formula  symmetry  case  functional  remark  result
gaseous MoF5(SH)  -  name: pentafluoro(sulfanyl)molybdenum  ωB97M-V//ωB97X-D3(BJ)  -  Mo 4d share of the extra electron's orbital in the relaxed anion 66 %; F 2p share of the extra electron's orbital in the relaxed anion 25 %; share of the extra electron's orbital in the relaxed anion that lies outside the free atoms' occupied shells 6 %; root-mean-square radius of the extra electron's orbital in the relaxed anion 1.4 Å
gas-phase electron-impact dissociative ionization e + Cr(CO)₄ → Cr(CO)₃⁺ + CO + 2e  -  -  PBE0-D3(BJ)//ωB97X-D3(BJ)  -  thermochemical threshold energy at 0 K 7.68 eV
gas-phase reaction SiH3(OtBu) → SiH3(OH) + Me2C=CH2  -  -  ωB97M(2)//PBE0-D3(BJ)  not checked against measurements  reaction enthalpy at 298 K 62.5 kJ/mol
α-cristobalite SiO₂(101) slab with 4.9 single Si–OH groups per square nanometer of surface  -  reaction O-SiHCl2* + NH2 → O-SiCl2* + NH3 (hydrogen abstraction by a radical; following O-H* + SiHCl3 → O-SiHCl2* + HCl; the grafted Si is bonded to one O of the surface), 1.63 nm² surface cell  RPBE//r2SCAN+rVV10  not checked against measurements  reaction energy (from the separated reactants to the separated products) -0.90 eV; reaction energy (from the separated reactants to the adsorbed products, before desorption) -0.86 eV; desorption energy of the gaseous product -0.04 eV
Ir  Fm-3m  coherent twin boundary on (111), under 3% compressive strain along the plane's normal, counting the work against that constant stress  LDA on r2SCAN geometries  not checked against measurements  fault energy 186 mJ/m²
the gas-phase reaction VCl3(NH2) → VCl3 + NH2  -  -  ωB97M(2)//PBE0-D3(BJ)  not checked against measurements  bond dissociation enthalpy at 298 K 305.5 kJ/mol
gas-phase dissociative ionization e⁻ + GaCpMe → GaCp + CH3⁺ + 2 e⁻  -  -  B2GP-PLYP-D3(BJ)//ωB97X-D3(BJ)  not checked against measurements  thermochemical threshold energy at 0 K 10.00 eV
amorphous InGaZnO₄ with 6.9 OH/nm²  -  reaction O-H* + O-GaMe2* → (O)2GaMe* + CH4 (later ligand exchange; following O-H* + GaMe3 → O-GaMe2* + CH4; the grafted Ga is bonded to two O of the surface), surface cell area 1.16 nm²  transition-state theory on RPBE//r2SCAN+rVV10  r2SCAN+rVV10 missed its lab check on barriers; one patch of a glass that a learned potential made; other bonds change too  log10 of the rate constant of crossing the barrier in s⁻¹ (100 °C) -4.9; log10 of the rate constant of crossing the barrier in s⁻¹ (200 °C) -1.2; log10 of the rate constant of crossing the barrier in s⁻¹ (300 °C) 1.3; log10 of the rate constant of crossing the barrier in s⁻¹ (400 °C) 3.0
gas-phase reaction BH2(NEtMe) → BH(NEtMe) + H  -  -  a collision-limit estimate on r2SCAN-D4//PBE0-D3(BJ)  not checked against measurements  log10 of an upper bound on the high-pressure rate constant in s⁻¹ (200 °C) -29.7; log10 of an upper bound on the high-pressure rate constant in s⁻¹ (300 °C) -21.6; log10 of an upper bound on the high-pressure rate constant in s⁻¹ (400 °C) -15.8
Ga-substitutional Ge in freestanding ML GaS  -  -  r2SCAN+rVV10  not checked against measurements  formation energy when neutral (from diamond-structure Ge and solid Ga) 2.20 eV
C on Si's site near the interface of SiO2 on the polar faces of 4H-SiC  -  1.4 Å into the 4H-SiC from interface 2, the C face, (000-1), of 4H-SiC against SiO2, at a site bonded to 4 C  TASK  one site in one model; one charge is only metastable; includes a wider rearrangement of the stack; the same calculation in HSE06 missed its lab check  transition level above valence band of 4H-SiC (0/-2) 3.14 eV; transition level above valence band of 4H-SiC (-1/-2) 3.08 eV
gas-phase dissociative electron attachment e⁻ + Ga(OMe)3 → Ga(OMe)2⁻ + OCH3  -  -  PBE0-D3(BJ)//ωB97X-D3(BJ)  not checked against measurements  thermochemical threshold energy at 0 K 1.34 eV
dissociation of adsorbed CH₃I into CH₃* and I* on Si-terminated t-MoSi₂(112) (tetragonal)  -  -  rev-vdW-DF2  this method missed its lab check  activation barrier from the adsorbed reactant 0.46 eV; energy of the transition state relative to the gas-phase reactant -0.07 eV
4H-SiC  -  Mo substituting for Si, 1×10²⁰ cm⁻³ defects of charge +2 on quasi-cubic Si sites of the 4H lattice, ignoring scattering by free carriers  HSE06 (partly with r2SCAN force constants) + T-matrix and Boltzmann transport  the same calculation in r2SCAN missed its lab check on dopants that give free carriers; the defect's scattering is probably a little low; from a small supercell, whose images affect the defect strongly  lattice thermal conductivity at 300 K (perpendicular to c) 183 W/(m K); lattice thermal conductivity at 300 K (along c) 158 W/(m K)
reaction 1/2 [RhCl3]2(g) + 3/4 Si2H6(g) → Rh(s) + 3/2 SiCl2(g) + 9/4 H2(g)  -  -  ωB97M(2) with measured sublimation enthalpies  the same calculation in ωB97M-V missed its lab check  reaction enthalpy at 298 K -2.47 eV
Mo vacancy on Al/Mo-terminated A15 Mo3Al(100)  -  lowest-energy termination, no surface reconstruction  GGA-PBEsol  not checked against measurements; this ideal face wouldn't be stable in equilibrium  effective formation energy (against the bulk, stoichiometric crystal at 300 °C) 1.08 eV
formation of the TeCl⁺/SH⁻ ion pair in electron collisions with free TeCl(SH) molecules  -  -  PBE0-D3(BJ)//ωB97X-D3(BJ)  not checked against measurements  thermochemical threshold energy at 0 K 8.92 eV
hexagonal La₇Ir₃  P6₃mc  DFT-r2SCAN optimised crystal structure  PBEsol + Boltzmann transport with a constant mean free path  not checked against measurements  transverse orbital magnetoresistance Δρ/ρ (averaged over three axes, with field times mean free path at 100 T nm) 7.0 %; transverse orbital magnetoresistance Δρ/ρ (averaged over three axes, with field times mean free path at 1000 T nm) 150 %; longitudinal orbital magnetoresistance Δρ/ρ (averaged over three axes, with field times mean free path at 100 T nm) 2.9 %; longitudinal orbital magnetoresistance Δρ/ρ (averaged over three axes, with field times mean free path at 1000 T nm) 36 %
diamond cubic Si  Fd-3m  complex formed by a vacancy and interstitial H, μ_tot(q = 0) = 1 μB, μ_tot(q = -1) = 2 μB  r²SCAN  the spin is unsure; the carrier changes its orbital on the way; from an extrapolated curve; such barriers missed their lab check, and real ones can be far lower  classical capture barrier from the configuration-coordinate curves (electron capture at charge 0) 0.00 eV; classical capture barrier from the configuration-coordinate curves (hole capture at charge -1) 0.31 eV
SiH₃F(ads) → SiH₃(ads) + F(ads) on Si-terminated C54-phase TiSi₂(111)  -  -  harmonic transition-state theory on rev-vdW-DF2  this method missed its lab check on barriers; the saddle has no imaginary mode on a rigid slab  log10 of the forward rate constant in s⁻¹ (200 °C) 6.4; log10 of the forward rate constant in s⁻¹ (300 °C) 7.4; log10 of the forward rate constant in s⁻¹ (400 °C) 8.1; log10 of the backward rate constant in s⁻¹ (300 °C, per site at unit coverages) 7.8; log10 of the reaction probability per collision from the gas (300 °C) -4.6
[Cu(OH)(H₂O)₅]2+ (solvent: water)  -  triplet state, octahedral geometry  ωB97M-V/SMD//B3LYP-D4 with no outer waters  a ligand is largely a radical, so the oxidation state is only formal  intrinsic atomic orbital charge on Cu 1.48 e; mean intrinsic atomic orbital charge per water ligand 0.10 e; intrinsic atomic orbital charge on the hydroxide ligand 0.03 e; intrinsic atomic orbital charge on the most positive H 0.444 e; spin population on Cu 0.80
clean Ru(0001)  -  diethyl disulfide adsorbed, 1.01 nm² surface unit cell  optB88-vdW//r2SCAN+rVV10  not checked against measurements  molecular adsorption energy (negative if bound) -0.76 eV
cadmium-doped wurtzite ZnO (25% of cation sites)  -  (0001) thin film under +2% biaxial strain, one quasirandom Zn₃₆Cd₁₂O₄₈ supercell  DFT-LDA  not checked against measurements; the gap is narrow, which makes responses unsure  longitudinal sound speed along c at open circuit 5.52 km/s
Si–Ge bond cleavage in SiH₂(GeH₃)-GeH₃ (a cluster model of SiGe) by NH₃ in aqueous solution  -  extra explicit H2O: 3, etchant: 1 mol/L, pathway: direct, no adduct  ωB97M-V/SMD//B3LYP-D4  this method missed its lab check; the change with temperature is unreliable; ωB97M-V's barriers for Ge and SiGe are far above those from measured etch rates  Gibbs energy barrier at 80 °C (largest rise from the reactants or any minimum reached first) 134.5 kJ/mol; log10 of the Eyring rate per bond in s⁻¹ (80 °C, 1 mol/L of etchant) -7.0